Simulation summary

[RPBE at r2SCAN's lattice] HfSiO₄ (No. 141), titanium-boron pair (Ti_Hf–B_Si), charge -1, C2v symmetry, local vibrational mode: the 3rd highest of 4, in a phonon gap (remark: its lab check passed, but had no case like this): harmonic wavenumber = 786 cm-1